Cd2ScZn intermetallic (F-43m) was studied in vdW-DF3-opt2, where its DOS within ~0.2 eV of EF equals 0.378 states/eV per atom and its ⟨vF⟩ equals 6.750 10⁵ m/s.